Simulation summary

MACE-MPA-0 (machine-learned potential) gives AgCo3Ru (R3m) an elastic stiffness constant C44 of 61.37 GPa, a νH of 0.298, a polycrystalline longitudinal elastic wave velocity vl of 5.447 km s⁻¹, a polycrystalline transverse sound velocity of 2.919 km s⁻¹ and an elastic Debye temperature θD of 411.5 K.
PET-OMAD-S (machine-learned potential) gives AuBa2LiAs2 (P-6m2) an elastic stiffness constant C44 of 27.62 GPa, a νH of 0.240, a polycrystalline longitudinal elastic wave velocity vl of 3.595 km s⁻¹, a polycrystalline transverse sound velocity of 2.103 km s⁻¹ and an elastic Debye temperature θD of 232.9 K.
PET-MAD-S 1.6 (machine-learned potential) gives Al7PAs6 (R3m) an elastic stiffness constant C44 of 35.64 GPa, a νH of 0.256, a Vickers hardness (empirical model) of 6.124 GPa, a polycrystalline longitudinal elastic wave velocity vl of 5.927 km s⁻¹, a polycrystalline transverse sound velocity of 3.395 km s⁻¹ and an elastic Debye temperature θD of 397.4 K.
MACE-MPA-0 (machine-learned potential) gives GaCo3Mn2 (P-3m1) an elastic stiffness constant C44 of 82.72 GPa, a νH of 0.264, a polycrystalline longitudinal elastic wave velocity vl of 6.003 km s⁻¹, a polycrystalline transverse sound velocity of 3.400 km s⁻¹ and an elastic Debye temperature θD of 493.7 K.
SevenNet-l3i5 (machine-learned potential) predicts that ScTi2B6 (P6/mmm) has an elastic stiffness constant C44 of 163.8 GPa, a νH of 0.199, a polycrystalline longitudinal elastic wave velocity vl of 10.22 km s⁻¹, a polycrystalline transverse sound velocity of 6.268 km s⁻¹ and an elastic Debye temperature θD of 991.5 K.
MACE-MPA-0 (machine-learned potential) predicts that Ta7CaO9 (P4/mmm) (on the lattice of BaTa7O9) has an elastic stiffness constant C44 of 57.69 GPa, a νH of 0.330, a polycrystalline longitudinal elastic wave velocity vl of 5.071 km s⁻¹, a polycrystalline transverse sound velocity of 2.553 km s⁻¹ and an elastic Debye temperature θD of 360.5 K.
MACE-MPA-0 (machine-learned potential) predicts that PbAlAgTe4 (I-4) has an elastic stiffness constant C44 of 9.08 GPa, a νH of 0.353, a polycrystalline longitudinal elastic wave velocity vl of 2.269 km s⁻¹, a polycrystalline transverse sound velocity of 1.082 km s⁻¹ and an elastic Debye temperature θD of 110.2 K.
DFT (r2SCAN) predicts that ordered Mg0.25Zn0.75Po (P-43m) has an elastic stiffness constant C44 of 22.16 GPa, a νH of 0.313, a polycrystalline longitudinal elastic wave velocity vl of 3.038 km s⁻¹, a polycrystalline transverse sound velocity of 1.584 km s⁻¹ and an elastic Debye temperature θD of 164.5 K.